Simulation summary

Compound  Symmetry  Case  Functional  Energy cost of swapping two nearby atoms [eV]
diarsenic triselenide  C2/m, monoclinic  As–Se antisite pair, charge: 0  r2SCAN+rVV10  1.22
TiNb2C2 (titanium niobium carbide)  C2/c, monoclinic  Nb–Ti antisite pair, charge: 0  DFT-r2SCAN  -0.07
intermetallic Sc3MgRu2  P4/mmm, tetragonal  Mg–Sc antisite pair, charge: 0  DFT-r2SCAN  1.26
intermetallic Co3Pt5  P4/mmm, tetragonal  Co–Pt antisite pair, charge: 0  DFT-r2SCAN  0.41
CrB-type ZrPt  -  Pt–Zr antisite pair, charge: 0  DFT-r2SCAN  4.33
anti-K2NiF4-type Ca4Sb2O  -  Ca–Sb antisite pair, charge: 0  r2SCAN+rVV10  8.02
Y2WO6  P212121  W and Y on each other's sites, charge: 0  DFT-r2SCAN  2.76
intermetallic Cu7Al  Fm-3m, cubic  Al–Cu antisite pair, charge: 0  DFT-r2SCAN  0.01
intermetallic BaAg  Pnma, orthorhombic  Ag–Ba antisite pair, charge: 0  DFT-r2SCAN  2.55
YRh2  Fd-3m  Rh and Y on each other's sites, charge: 0  DFT-r2SCAN  3.50
InNbTeO5(TeO3)  Pca2_1, orthorhombic  In–Te antisite pair, charge: 0  DFT-r2SCAN  1.87
DyCuSn  P63mc  Cu and Sn on each other's sites, charge: 0  DFT-r2SCAN  2.18